Computed values

CdCa4Ba [P4/mmm], +3% biaxial strain in the (001) plane, other dimensions held | HSEsol | lowest optical phonon at the zone centre (negative if imaginary) 38.92 cm⁻¹
MoNb4 [P-1] | HSE06 | volume 17.3 Å³ per atom
TlMgKF4 [I4mm] | WC | calculated band gap 3.95 eV
Al2Mg3O6 [R3m] | PET-MAD-S 1.6 (machine-learned potential) (remark: without LO-TO splitting) | top optical phonon 781 cm⁻¹
NbVN2 [Pmm2], 2 + 2 superlattice | r2SCAN | volume 9.7 Å³ per atom
SnRaNa2Se4 [I-42m] | PBEsol | mean electronic relative permittivity 5.500 | long-wavelength refractive index (mean over directions) 2.345 | birefringence (extraordinary less ordinary index) 0.028
In4GaAsP4 [Imm2] | r2SCAN+D3(BJ) | hole mass (harmonic mean over directions) 0.166 m_e
Zn2Mg2SeTe3 [R3m], -2% uniaxial strain along [11-20] | HSE06 (remark: without LO-TO splitting) | top optical phonon 293 cm⁻¹
SnInMg2Sr [I4mm] | PET-OMAD-S (machine-learned potential) | elastic constant C44 26.62 GPa | Poisson's ratio (Hill average) 0.260 | longitudinal speed of sound in a polycrystal 3.848 km/s | transverse speed of sound in a polycrystal 2.192 km/s | elastic Debye temperature 241.0 K
NaS [P-1] | HSE06 | calculated band gap 2.73 eV
Al3Cu2Ag [P-3m1] | r2SCAN | resistivity times mean free path, ρλ (along c) 9.944 10⁻¹⁶ Ω m²
Sc2S3 [R-3c], -0.8% biaxial strain in the (11-20) plane | r2SCAN | strain normal to the (11-20) plane 0.774 %
RuMnTiHf [P4mm] | r2SCAN | volume 15.2 Å³ per atom
AlBN2 [P-4m2], at 10 GPa | LDA | volume 7.6 Å³ per atom
TiZrPb2O6 [Cm] | LDA | volume 13.2 Å³ per atom
NaLaSe2 [R-3m] | PBEsol | mean electronic relative permittivity 6.074 | long-wavelength refractive index (mean over directions) 2.465 | birefringence (extraordinary less ordinary index) -0.306
Au5Cu [P-62m] | LDA | volume 15.9 Å³ per atom
Ga5PAs4 [I-4m2], +0.8% biaxial strain in the (001) plane | GFN1-xTB (tight binding) | lowest optical phonon at the zone centre (negative if imaginary) 51.97 cm⁻¹
ZrMg2S4 [C2/m] | M05 | calculated band gap 3.14 eV
TiSTe [C2/m] | r2SCAN+rVV10 | mean distance from the Ti site to its first shell of neighbours 2.423 Å
Al2MnV [F-43m], -2% uniaxial strain along [110] | HSE06 | density 5.319 g/cm³ | mean distance to the nearest neighbour 2.489 Å | shortest distance from V to its first shell of neighbours 2.453 Å | longest distance from V to its first shell of neighbours 2.611 Å | mean transverse strain 0.979 %
Mn3B4 [Immm] | PBEsol+DMFT | largest lasting moment of a d shell in the paramagnet 1.506 μB | largest instantaneous moment of a d shell 2.355 μB | mass enhancement of the quasiparticles 3.905
LuNaTe2 [R-3m] | HSE06 | calculated band gap 1.96 eV
HfAg2Se3 [Imm2] | MS-B86bl (remark: doubtful) | mean electron mass 0.67 electron masses
PdSrH6 [R-3m] | MACE-MPA-0 (machine-learned potential) | bulk modulus 41 GPa
IrCo3GeSi3 [R3] | PET-OMat-S (machine-learned potential) | elastic constant C44 84.58 GPa | Poisson's ratio (Hill average) 0.317 | longitudinal speed of sound in a polycrystal 5.868 km/s | transverse speed of sound in a polycrystal 3.037 km/s | elastic Debye temperature 442.1 K
GaAs, +3% uniaxial strain along [001] | r2SCAN | energy relative to the unstrained cell 5.579 meV/atom | uniaxial stress, positive in tension 2.718 GPa
InB3N4 [P-43m], at 12 GPa | LDA | calculated smallest direct gap 3.452 eV
LuAcSe3 [Cmcm] | PBEsol | mean electron mass 0.46 electron masses
Zn2Co2Ge [P-3m1] | MACE-MPA-0 (machine-learned potential) (remark: without LO-TO splitting) | top optical phonon 260 cm⁻¹
Zr3Hf2AlC2 [P3m1] | PBEsol | density of states within about 0.2 eV of the Fermi level 0.416 states/eV per atom | shear modulus (Hill average) 81.18 GPa | Young's modulus (Hill average) 202.1 GPa | elastic constant C11 265.2 GPa | elastic constant C12 84.07 GPa | elastic constant C13 64.98 GPa
Zn9Al2Ga [P-1] | optB86b-vdW (remark: doubtful: it includes the strain energy of another functional's geometry) | energy of formation 0.03 eV per atom